compound & space group & functional & remark & formation energy [eV/atom] & measured \\
\hline
beryllium difluoride & Fm$\bar{3}$m, cubic & PBEsol & doubtful: it includes the strain energy of another functional's geometry & -2.42 & BeF2 (phase not stated): formation enthalpy = -1027.4 kJ/mol (298 K) \\
Ag$_{3}$Sn$_{4}$ & Amm2, orthorhombic & MS2 & doubtful: it includes the strain energy of another functional's geometry & 0.03 & - \\
KNiFeAs2 & I-4m2 & PET-OMat-S (machine-learned potential) & - & -0.37 & - \\
niobium tetratelluride & P4/mcc, tetragonal & PW91 & - & -0.33 & - \\